Calculated properties

When the copper cadmium tin selenide Cu2Cd2SnSe5 (C2) (spin polarization neglected) is calculated with r2SCAN+rVV10, the formation energy per atom is -0.49 eV atom⁻¹.

We ran r2SCAN+rVV10 on a CdBr2Cl3(10-2) slab (P-1) and found that its E_surf is 0.22 J/m^2.

When the lanthanum hafnium nitride La3Hf2N5 (I4/mmm) is calculated with DFT-r2SCAN, the ρ is 8.29 g/cm^3, the ΔE vs. competing phases is 68 meV per atom, the E_coh per atom is 6.51 eV atom⁻¹ and the Fermi-level density of states is 0.29 per eV per atom.

We ran DFT-r2SCAN on the lithium nickel nitride Li5Ni3N3 (P-62m) and found that its ρ is 3.36 g/cm^3, its E_coh per atom is 3.70 eV atom⁻¹ and its Fermi-level density of states is 0.303 per eV per atom.

When the zirconium technetium oxide ZrTcO4 (P2/c) is calculated with DFT-HSE06, the calculated E_g^dir is 3.20 eV.

We ran DFT-r2SCAN on Ag2OF (Pbam) and found that its ρ is 7.46 g/cm^3, its ΔE vs. competing phases is 9 meV per atom and its E_coh per atom is 3.01 eV atom⁻¹.

When the lithium molybdenum oxide LiMo2O4 (Imma) is calculated with r2SCAN+U, the ρ is 5.26 g/cm^3 and the ΔE vs. competing phases is 33 meV per atom.

We ran DFT-r2SCAN on the scandium palladium hydride Sc7Pd3H8 (P63mc) and found that its relative mass loss Δm/m_0 for the first H2 release step is 0.94 %.